Simulation summary

crystal; symmetry; case; theory; remark; result
C₃Si₂Ti; Imm2; (100) surface plane, slab thickness = 9.4 Å; HSE06; -; surface energy γ 2.32 J/m²
TiCuAl6; P4/mmm; neutral B interstitial, 32-atom cell; r2SCAN; -; max. displacement of host atoms 0.632 Å
Se₃Ti₂; R3̄c; (101̄1) surface plane, slab thickness = 7.8 Å; optPBE-vdW; -; VBM depth below vacuum 5.03 eV
N₂STe₂Y₄; C2/m; (010) surface plane, slab thickness = 7.9 Å; HSE06; -; electron affinity χ 2.58 eV
HfMoNb₂O₆; R3; -; r2SCAN; -; cell volume per atom 11.7 Å³/atom
RhSi₃Y₃; P1̄; point defect Yᵢ (q = 0), 28-atom cell, μ_i = μ_i(pure element); r²SCAN+SOC; doubtful: it includes the strain energy of another functional's geometry; formation energy 4.28 eV
O₃SiZn; R32; point defect v_Si (q = 0), cell size N_atoms = 40; PBEsol; doubtful: the moment doesn't fit the electron count, so bands are partly filled on this k-mesh; "total spin moment m_s of the cell 1.848 μ_B; largest local magnetic moment (spin contribution) 0.218 μ_B"
MnO₄Pd; P2₁/c; point defect Mn_Pd (q = 0), cell size N_atoms = 36; LC-ωPBE; -; "total spin moment m_s of the cell 3 μ_B; largest local magnetic moment (spin contribution) 2.868 μ_B"
ZnTiO3; P-1; neutral O vacancy (4-fold site), 30-atom cell, from the pure elements; PBEsol; -; formation energy 4.59 eV
Fe₂Ge; I4/mmm; (101) surface plane, slab thickness = 11.3 Å; r²SCAN+rVV10; -; net magnetization 1.77 μB/atom
La2GaTe; Cmcm; (001) surface, 4.4 Å film; r2SCAN; -; electronic DOS in a window of about ±0.2 eV centered on the Fermi energy 0.578 states/eV per atom
MgNiSc₂; P4/mmm; point defect Ag_Mg, site fraction 1/8; r²SCAN+SOC; doubtful: it includes the strain energy of another functional's geometry; substitution energy E_sub -0.25 eV
Al₂Te₄Zn; P4̄2m; -; mTASK; -; "theoretical max. energy gap near E_F 2.880 eV; theoretical highest occupied to lowest unoccupied eigenvalue gap 2.880 eV"
BaLi₃Nb₄O₁₂; Im3̄; point defect v_Li (q = 0), cell size N_atoms = 40; PBEsol; -; electronic DOS in a window of about ±0.4 eV centered on the Fermi energy 0.114 states/eV per atom
Ba₄In₂O; I4₁/amd; (001) surface plane, slab thickness = 15.2 Å; HISS; doubtful: it includes the strain energy of another functional's geometry; surface energy γ 0.56 J/m²
Ta3Au; P4/mmm; (110) surface, 4.8 Å film; HSE06; doubtful: it includes the strain energy of another functional's geometry; surface energy γ 2.21 J/m²
Cu₃Pt₅; P1; point defect v_Pt (q = 0) (site 4 of 5), cell size N_atoms = 24; rev-vdW-DF2; -; electronic DOS in a window of about ±0.4 eV centered on the Fermi energy 0.898 states/eV per atom
Al₄Co₃Ni₂Ru₃; P2/m; -; SevenNet-l3i5 (machine-learned potential); -; ΔE_f -0.40 eV/atom
InGa7P5As3; Pm; neutral Ga vacancy (site 6 of 7), 32-atom cell, from the pure elements; LDA; doubtful: it includes the strain energy of another functional's geometry; formation energy 4.14 eV
CsPbAs; Cm; Rb substituting for Cs, 1 in 12; r2SCAN; -; substitution energy E_sub 0.07 eV
In₂Se₂Te₆Zn₅; Cm; -; HSE06; -; alloy formation enthalpy from the I4̄m2 parent compounds Zn₅In₂Se₈ and Zn₅In₂Te₈ 13.10 meV atom⁻¹
D022 Pt₃V; I4/mmm; point defect Pd_Pt (site 1 of 2), site fraction 1/24; HSE06; -; "electronic DOS in a window of about ±0.4 eV centered on the Fermi energy 0.583 states/eV per atom; spin polarisation in the vicinity of the Fermi level 37.53 %; total spin moment m_s of the cell 9.831 μ_B; largest local magnetic moment (spin contribution) 1.920 μ_B"
InSc₂Zr; I4/mmm; (100) surface plane, slab thickness = 10.9 Å; HSE06; doubtful: it includes the strain energy of another functional's geometry; surface energy γ 1.43 J/m²
Br₂Cs₂I₄Ta; C2/m; point defect Ba_Cs, site fraction 1/8; WC; doubtful: it includes the strain energy of another functional's geometry; substitution energy E_sub -0.60 eV
Ti3Mo2Si3; Amm2; neutral Ti vacancy (8-fold site), 32-atom cell, from the pure elements; PBEsol; -; formation energy 2.58 eV
Al₂Ta; Pnma; -; HSE12s; -; electronic DOS in a window of about ±0.4 eV centered on the Fermi energy 0.319 states/eV per atom
ClOV; Pmmn; -; HSE06; -; net magnetization 0.67 μB/atom
Ba₅BiSn₂; I4/mcm; point defect v_Sn (q = 0), 32-atom cell, μ_i = μ_i(pure element); PBEsol; -; formation energy 2.29 eV
MnSe; P4/nmm; point defect Bi_Mn, site fraction 1/16; HSEsol; -; "total spin moment m_s of the cell 4 μ_B; largest local magnetic moment (spin contribution) 4.332 μ_B"
AuCaPd; C2/m; point defect Cu_Au, site fraction 1/12; optB88-vdW; doubtful: it includes the strain energy of another functional's geometry; substitution energy E_sub 0.53 eV
As₂Ni₈Sn; P1̄; (001) surface plane, slab thickness = 6.0 Å; PBEsol; -; electronic DOS in a window of about ±0.2 eV centered on the Fermi energy 1.034 states/eV per atom
Mg₃Se₂Te; Cc; point defect As_Te, site fraction 1/8; HISS; -; "theoretical max. energy gap near E_F 1.788 eV; theoretical highest occupied to lowest unoccupied eigenvalue gap 1.640 eV; total spin moment m_s of the cell 1 μ_B; largest local magnetic moment (spin contribution) 0.445 μ_B"